DFT results

## C18H17N3 (space group P-1, triclinic)
r²SCAN+rVV10 results
computed energy gap: 1.77 eV

## Hf2CuGa3 (space group Cm)
r²SCAN results
computed energy gap: 0.00 eV

## nickel niobium oxide NiNb2O6 (space group C2/m, monoclinic)
r²SCAN+U results
computed energy gap: 2.13 eV
lab value: NiNb2O6 (columbite-type orthorhombic, Pbcn): band gap 2.2 eV

## Cr2NiRh9 (space group P4/mmm)
r²SCAN results
computed energy gap: 0.00 eV